Calculations on *MoOBr4 → *MoBr4 + *O on Mo5Si3(110) (Si-terminated) with rev-vdW-DF2 (remark: the barrier may be far too high, as the path may not begin at the reactant's lowest pose) yield a Mo-O distance in the transition state (breaking bond) of 2.91 Å, a magnitude of the transition state's imaginary frequency (rigid slab) of 86 cm-1, a net Bader charge on the adsorbate in the transition state of -2.32 e and a zero-point correction to the forward barrier of -0.02 eV.
With rev-vdW-DF2, we obtain for the reaction MoOCl4* → MoCl4* + O* on Si-terminated tetragonal MoSi2(112) precovered with 5.6 I per nm² (1.24 nm² cell) (remark: the barrier may be too high, as the path starts above the reactants' lowest state; the surface itself rearranges; the layer rearranges into a higher form than its reference, and a lower one may exist; the search may have missed a lower arrangement of the layer) a Mo-O distance in the transition state (breaking bond) of 3.13 Å, a magnitude of the transition state's imaginary frequency (rigid slab) of 120 cm-1, a net Bader charge on the adsorbate in the transition state of -2.08 e and a zero-point correction to the forward barrier of 0.00 eV.
With rev-vdW-DF2, we obtain for the reaction MoO(PhEt)* → Mo(PhEt)* + O* on Mo(321) precovered with 13.2 O per nm² (1.67 nm² cell, PhEt: ethylbenzene) (remark: the layer has a lower arrangement that the search missed; the barrier may be too high, as the path starts above the reactants' lowest state) a Mo-O distance in the transition state (breaking bond) of 2.85 Å, a magnitude of the transition state's imaginary frequency (rigid slab) of 143 cm-1, a net Bader charge on the adsorbate in the transition state of -0.40 e and a zero-point correction to the forward barrier of -0.02 eV.